Computed values

Task: estimate the ωB97X-D3(BJ) result for gaseous Ru(CO)4(SMe2) (name: tetracarbonyl(dimethyl sulfide)ruthenium).
Answer: maximum C-Ru-S angle 180 deg